Computed values

Calculations on orthorhombic Ga₃AlP₃N in Pmm2, No. 25 with rVV10 yield a near-Fermi-level density of states (DOS, window half-width ≈ 0.4 eV) of 0.019 states/eV per atom.

Calculations on orthorhombic Ag₅Pt in Pmmm, No. 47 with HSE12s yield a near-Fermi-level density of states (DOS, window half-width ≈ 0.4 eV) of 0.241 states/eV per atom.

With r²SCAN, we obtain for hexagonal ScMnGe in P6̄2m, No. 189 a near-Fermi-level density of states (DOS, window half-width ≈ 0.4 eV) of 0.641 states/eV per atom, a spin polarisation of the electronic states near the Fermi level of -33.77 % and a maximum site-projected spin moment of 3.787 μB.

With PBEsol, we obtain for monoclinic Ba₂Pd₂Si₃Ge₃ in C2, No. 5 a near-Fermi-level density of states (DOS, window half-width ≈ 0.4 eV) of 0.344 states/eV per atom, a shear modulus (VRH average) of 47.36 GPa, a polycrystalline Young's modulus (Hill) of 120.1 GPa, a highest phonon frequency at q = 0 for the cell used in the calculation of 304.7 1/cm, an E_mix (ref. BaPdSi₃ and BaPdGe₃, both I4mm) of 6.592 meV/atom and a Poisson's ratio from the Hill-averaged bulk and shear moduli of 0.268.